Calculated properties

* Mg2CdZnTe4 (space group Pm), Pm order with 62% unlike pairs: r²SCAN+D3(BJ)-ATM (remark: doubtful: it includes the strain energy of another functional's geometry) energy difference ΔE with respect to the Pm arrangement having 46% dissimilar-atom pairs 2.087 meV per atom
* ordered HgSe0.25Te0.5S0.25 (space group #6), Pm ordering, 62% unlike pairs: GGA-PBEsol energy difference ΔE with respect to the Pm arrangement having 46% dissimilar-atom pairs 8.238 meV per atom